Computed values

When orthorhombic In<sub>5</sub>PAs<sub>3</sub>Sb [Imm2, no. 44] is calculated with HSE06, the electron effective mass is 0.02 m₀. When the Pb<sub>Al</sub> defect in monoclinic GaAlS<sub>2</sub>Se [Cm, no. 8] (substituted fraction x = 1/6) is calculated with r2SCAN, the a-axis length is 12.60 angstrom, the length of lattice vector b is 3.798 angstrom, the unit-cell edge length c is 5.543 angstrom, the mean dopant-site bond length (CN = 4) is 2.707 angstrom and the relative variation of the volume per atom is 3.693 %.